First-principles data

According to transition-state theory on RPBE//r2SCAN+rVV10, the reaction Sn-O-H* + TiCl4 → Sn-O-TiCl3* + HCl (next cycle's ligand exchange; following O-H* + SnCl4 → O-SnCl3* + HCl and then O-SnCl3* + H2O → O-SnCl2(OH)* + HCl and then O-SnCl2(OH)* + H2O → O-SnCl(OH)2* + HCl and then O-SnCl(OH)2* + H2O → O-Sn(OH)3* + HCl; the grafted Sn is bonded to one O and one OH of the surface) on (101)-oriented alpha-cristobalite SiO₂ with a silanol number of 4.9 OH/nm2 (all single silanols) (1.63 nm² cell) (remark: r2SCAN+rVV10 missed its lab check on barriers; a lower path may exist; the starting surface has a lower form) has a lg(r/s⁻¹) per vacant site for reaction from the gas phase at 300 °C and 1 Torr of -3.9, a lg(r/s⁻¹) per vacant site for reaction from the gas phase at 400 °C and 1 Torr of -3.2, a log_10 k(100 °C) for barrier crossing by the adsorbed reactant (k in s⁻¹) of 4.4, a log_10 k(200 °C) for barrier crossing by the adsorbed reactant (k in s⁻¹) of 6.2, a log_10 k(300 °C) for barrier crossing by the adsorbed reactant (k in s⁻¹) of 7.4 and a log_10 k(400 °C) for barrier crossing by the adsorbed reactant (k in s⁻¹) of 8.2.

According to transition-state theory on r2SCAN+rVV10, the etch step (*Ge)3GeBr + HCl(g) → (*Ge)2GeBrCl + *GeH (HCl breaking the Ge-Ge back bond) on Ge(111), with one H on each top Ge atom (1.25 nm² cell) (remark: this method missed its lab check on barriers) has a lg(r/s⁻¹) per free surface site at 25 °C, starting from the gas at a pressure of 1 Torr of -27.8, a lg(r/s⁻¹) per free surface site at 250 °C, starting from the gas at a pressure of 1 Torr of -14.6, a lg(r/s⁻¹) per free surface site at 600 °C, starting from the gas at a pressure of 1 Torr of -7.5, a base-10 logarithm of the forward rate constant in s⁻¹ at 25 °C, with the adsorbed state as the initial state of -21.8 and a base-10 logarithm of the forward rate constant in s⁻¹ at 250 °C, with the adsorbed state as the initial state of -7.4.

At the transition-state theory on rev-vdW-DF2//r2SCAN+rVV10 level, the reaction N-SiBr3* + NH3 → N-SiBr2(NH2)* + HBr (co-reactant's ligand exchange; following N-H* + SiBr4 → N-SiBr3* + HBr; the grafted Si is bonded to one NH of the surface) on (0001) face of β-Si₃N₄ bearing 6.0 NH₂ and 6.0 NH per 100 Å² (1.50 nm² cell) (remark: r2SCAN+rVV10 missed its lab check on barriers; the products lie above the transition state) shows a lg(r/s⁻¹) per vacant site for reaction from the gas phase at 100 °C and 1 Torr of -1.1, a lg(r/s⁻¹) per vacant site for reaction from the gas phase at 200 °C and 1 Torr of -0.4, a lg(r/s⁻¹) per vacant site for reaction from the gas phase at 300 °C and 1 Torr of 0.1, a lg(r/s⁻¹) per vacant site for reaction from the gas phase at 400 °C and 1 Torr of 0.5, a log_10 k(100 °C) for barrier crossing by the adsorbed reactant (k in s⁻¹) of 7.0 and a log_10 k(200 °C) for barrier crossing by the adsorbed reactant (k in s⁻¹) of 8.5.

At the transition-state theory on rev-vdW-DF2//r2SCAN+rVV10 level, the etch step NF3(g) → F (on 1 Ga) + NF2 (on 1 As) (NF3 breaking its N-F bond) on clean GaAs(110) surface (1.35 nm² cell) (remark: not checked against measurements) shows a log10 of the rate of passage through the TS in s⁻¹ per free site from the gas-phase reactant at 1 Torr and 25 °C of 2.8, a log10 of the rate of passage through the TS in s⁻¹ per free site from the gas-phase reactant at 1 Torr and 250 °C of 2.6, a log10 of the rate of passage through the TS in s⁻¹ per free site from the gas-phase reactant at 1 Torr and 600 °C of 2.7 and a log10 of the forward rate constant (s⁻¹) at 25 °C, starting from the adsorbed reactant of 11.6.

According to transition-state theory on r2SCAN+rVV10, the reaction O-Ti(OiPr)3* + H2O → O-Ti(OH)(OiPr)2* + iPrOH (co-reactant's ligand exchange; following O-H* + Ti(OiPr)4 → O-Ti(OiPr)3* + iPrOH; the grafted Ti is bonded to one O and two OH of the surface) on hydroxylated α-Al₂O₃(0001) surface with 15.3 nm⁻² of bridging OH (1.37 nm² cell) (remark: this method missed its lab check on barriers) has a lg(r/s⁻¹) per vacant site for reaction from the gas phase at 100 °C and 1 Torr of -2.0, a lg(r/s⁻¹) per vacant site for reaction from the gas phase at 200 °C and 1 Torr of -1.2, a lg(r/s⁻¹) per vacant site for reaction from the gas phase at 300 °C and 1 Torr of -0.7, a lg(r/s⁻¹) per vacant site for reaction from the gas phase at 400 °C and 1 Torr of -0.4, a log_10 k(100 °C) for barrier crossing by the adsorbed reactant (k in s⁻¹) of -1.4 and a log_10 k(200 °C) for barrier crossing by the adsorbed reactant (k in s⁻¹) of 1.5.

At the transition-state theory on RPBE//r2SCAN+rVV10 level, the etch step (*Ge)2(*SiH)Ge• + SF4(g) → (*Ge)2(*SiH)GeF + SF3(g) (the dangling bond taking F from SF4) on hydrogen-passivated Si₀.₅Ge₀.₅(100)-2×1 surface with a single H bonded to every dimer atom (1.22 nm² cell) (remark: r2SCAN+rVV10 missed its lab check on barriers; one random arrangement of the alloy; semilocal DFT tends to lower or remove radicals' barriers) shows a log10 of the rate of passage through the TS in s⁻¹ per free site from the gas-phase reactant at 1 Torr and 25 °C of -8.3, a log10 of the rate of passage through the TS in s⁻¹ per free site from the gas-phase reactant at 1 Torr and 250 °C of -4.0 and a log10 of the rate of passage through the TS in s⁻¹ per free site from the gas-phase reactant at 1 Torr and 600 °C of -1.4.

At the transition-state theory on HSE06-D3(BJ)//r2SCAN+rVV10 with a ωB97M-V cluster correction level, the reaction GeH3SiH3(g) → GeH2SiH3* + H* (dissociative adsorption) at the two atoms of one dimer (bare Si and bare Si) on otherwise H-covered Si(001)-2×1 (2.36 nm² cell) (remark: r2SCAN+rVV10 missed its lab check on barriers) shows a lg(r/s⁻¹) per vacant site for reaction from the gas phase at 400 °C and 1 Torr of 3.0, a lg(r/s⁻¹) per vacant site for reaction from the gas phase at 600 °C and 1 Torr of 2.7, a lg(r/s⁻¹) per vacant site for reaction from the gas phase at 800 °C and 1 Torr of 2.6, a lg(r/s⁻¹) per vacant site for reaction from the gas phase at 1000 °C and 1 Torr of 2.5, a log_10 k(400 °C) for barrier crossing by the adsorbed reactant (k in s⁻¹) of 10.1 and a log_10 k(600 °C) for barrier crossing by the adsorbed reactant (k in s⁻¹) of 10.6.

At the transition-state theory on rev-vdW-DF2//r2SCAN+rVV10 level, the reaction O-TiCl3* + H2O → O-TiCl2(OH)* + HCl (co-reactant's ligand exchange; following O-H* + TiCl4 → O-TiCl3* + HCl; the grafted Ti is bonded to one O and two OH of the surface) on hydroxylated hexagonal La2O3(0001), with 10.0 OH per nm² (1.20 nm² cell) (remark: r2SCAN+rVV10 missed its lab check on barriers; the barrier may be largely the molecule's release from another site; the products lie above the transition state) shows a log rate (base 10, s⁻¹ per free site) with the gas at 1 Torr as the initial state, at 200 °C of 2.9, a log rate (base 10, s⁻¹ per free site) with the gas at 1 Torr as the initial state, at 300 °C of 2.9, a log rate (base 10, s⁻¹ per free site) with the gas at 1 Torr as the initial state, at 400 °C of 3.0, a base-10 logarithm of the rate constant (s⁻¹) at 100 °C, with the adsorbed state as the initial state of 2.3, a base-10 logarithm of the rate constant (s⁻¹) at 200 °C, with the adsorbed state as the initial state of 4.7 and a base-10 logarithm of the rate constant (s⁻¹) at 300 °C, with the adsorbed state as the initial state of 6.3.

At the transition-state theory on HSE06-D3(BJ)//r2SCAN+rVV10 level, the reaction NH3(g) → NH2* + H* (dissociative adsorption; NH2 goes to the Ga atom and H to the P atom) at two bonded surface atoms (bare Ga and bare P) on bare GaP(110) (1.25 nm² cell) (remark: r2SCAN+rVV10 missed its lab check on barriers) shows a lg(r/s⁻¹) per vacant site for reaction from the gas phase at 400 °C and 1 Torr of -1.6, a lg(r/s⁻¹) per vacant site for reaction from the gas phase at 550 °C and 1 Torr of -0.8, a lg(r/s⁻¹) per vacant site for reaction from the gas phase at 700 °C and 1 Torr of -0.2, a log_10 k(400 °C) for barrier crossing by the adsorbed reactant (k in s⁻¹) of -1.2, a log_10 k(550 °C) for barrier crossing by the adsorbed reactant (k in s⁻¹) of 1.4 and a log_10 k(700 °C) for barrier crossing by the adsorbed reactant (k in s⁻¹) of 3.2.

According to transition-state theory on rev-vdW-DF2//r2SCAN+rVV10, the reaction HCl(g) → Cl* + H* (dissociative adsorption) at two atoms of one trimer (bare As and bare As) on clean InAs(111)B-(2×2) surface (1.92 nm² cell) (remark: r2SCAN+rVV10 missed its lab check on barriers; a lower path may exist) has a log rate (base 10, s⁻¹ per free site) with the gas at 1 Torr as the initial state, at 400 °C of -3.6, a log rate (base 10, s⁻¹ per free site) with the gas at 1 Torr as the initial state, at 550 °C of -2.3, a log rate (base 10, s⁻¹ per free site) with the gas at 1 Torr as the initial state, at 700 °C of -1.4, a base-10 logarithm of the rate constant (s⁻¹) at 400 °C, with the adsorbed state as the initial state of 3.7 and a base-10 logarithm of the rate constant (s⁻¹) at 550 °C, with the adsorbed state as the initial state of 5.3.

At the transition-state theory on rev-vdW-DF2//r2SCAN+rVV10 level, the reaction NH3(g) + Cl* → NH2* + HCl(g) (exchange with a surface group; the molecule's H atom bonds to the surface group's Cl atom, and the rest of the molecule stays on the surface) at a surface Al atom on (101̄0) face of AlN, otherwise bare (a neighbouring N bears H, 1.23 nm² cell) (remark: not checked against measurements; a higher saddle may lie on the way; the barrier may be largely the molecule's release from another site; the products lie above the transition state) shows a lg(r/s⁻¹) per vacant site for reaction from the gas phase at 1100 °C and 1 Torr of -0.3, a lg(r/s⁻¹) per vacant site for reaction from the gas phase at 1350 °C and 1 Torr of 0.3, a lg(r/s⁻¹) per vacant site for reaction from the gas phase at 1600 °C and 1 Torr of 0.7, a log_10 k(1100 °C) for barrier crossing by the adsorbed reactant (k in s⁻¹) of 3.5, a log_10 k(1350 °C) for barrier crossing by the adsorbed reactant (k in s⁻¹) of 5.1 and a log_10 k(1600 °C) for barrier crossing by the adsorbed reactant (k in s⁻¹) of 6.2.